GaN (gallium mononitride), As dopant on a N site, charge +1, spin 1/2, about C1 symmetry, nucleus: Ga with 3 N at 1.92 to 1.93 Å and 1 As at 2.29 Å, 2.29 Å from the atom with the most spin; HSE06; ⁶⁹Ga quadrupolar coupling constant C_Q: 18.6 MHz; η_EFG: 0.08; net spin within the atom's Voronoi cell: -0.002 electrons; s-orbital spin population in the atom's PAW sphere: -0.003 electrons; N_p↑ − N_p↓ in the atom's PAW sphere: -0.006 electrons; integrated d spin density inside the atomic PAW sphere: 0.004 electrons
monoclinic gallium sesquioxide, Mn dopant on a Ga site, charge +1, spin 3/2, on the Ga site with 6 O at a mean 2.00 Å, about Cs symmetry, nucleus: Ga with 6 O at 1.92 to 2.13 Å, 3.1 Å from the atom with the most spin, mean of 2 alike; DD-PBE0 on HSE06 geometries; ⁶⁹Ga quadrupolar coupling constant C_Q: 10.9 MHz; net spin within the atom's Voronoi cell: 0.003 electrons
InGaZnO4 (indium gallium zinc oxide) (P2/m), F interstitial defect, Ga and Zn ordered in rows, charge +2, spin 3/2, about Cs symmetry, nucleus: Ga with 5 O at 1.89 to 2.10 Å, 1.9 Å from the atom with the most spin; HSE06; ⁶⁹Ga quadrupolar coupling constant C_Q: 10.9 MHz; η_EFG: 0.07; net spin within the atom's Voronoi cell: -0.013 electrons; s-orbital spin population in the atom's PAW sphere: -0.006 electrons; N_p↑ − N_p↓ in the atom's PAW sphere: -0.010 electrons